DFT results

Formula & Symmetry & Case & Theory & Remark & Surface energy per unit area [J/m^2] \\
\hline
Sc$_{5}$GeTe$_{5}$(101) surface & C2/m, monoclinic & - & r2SCAN+rVV10 & - & 0.64 \\
CuAl2-type Ta$_{2}$Ni(111) surface & I4/mcm, tetragonal & nonmagnetic calculation & r²SCAN & - & 2.95 \\
Zr$_{2}$TaC$_{2}$(10$\bar{1}$) surface & C2/c, monoclinic & - & r²SCAN & - & 1.99 \\
NbSiO4 & Pmmn & (110) surface & r²SCAN & - & 1.20 \\
Cs$_{2}$Hf$_{3}$Se$_{6}$(001) surface & C2/m, monoclinic & - & r2SCAN+rVV10 & - & 0.31 \\
Sn$_{3}$WO$_{6}$(12$\bar{3}$0) surface & P6$_{3}$, hexagonal & - & r2SCAN+rVV10 & perhaps lowered by a distortion & 0.21 \\
L10 NiPt(100) surface & - & - & r²SCAN & - & 2.22 \\
ZrFe$_{3}$(0001) surface & P6$_{3}$/mmc, hexagonal & - & r²SCAN & - & 2.31 \\
Sr$_{4}$Zr$_{3}$O$_{10}$(001) surface & Pbca, orthorhombic & - & r²SCAN & - & 0.78 \\
stolzite (PbWO$_{4}$) & - & (112) surface plane & r²SCAN & - & 0.39 \\
RaTi$_{2}$O$_{5}$(001) surface & Pnma, orthorhombic & - & r²SCAN & - & 0.74 \\
Co3Ni13 & Im-3m & (100) surface & r2SCAN+rVV10 & - & 2.83 \\